Calculated properties

zinc silicon nitride (ZnSiN2) (space group R-3m, #166) was studied in GGA-PBEsol, where its volume equals 8.5 Å³/atom.